Computed values

compound  case  theory  length of the shorter of the two newly formed C–Ge bonds in the product [Å]  R_C–Ge (product, longer of two bonds formed) [Å]
Si(001)-(2×1):H surface, apart from the reacting sites  reaction C2H2(g) → C2H2* (addition to dangling bonds; one C atom bonds to each site) at the two atoms of one dimer (bare Ge and bare Ge), A = 2.36 nm² per surface cell  r²SCAN+rVV10  1.98  1.98